[r²SCAN] P2TaTc4 (P42/mnm, no. 136): ρ_calc = 10.49 g/cm3, decomposition energy (negative if stable) = 177 meV per atom, E_coh per atom = 6.07 eV atom⁻¹, DOS at the Fermi level = 0.60 per eV per atom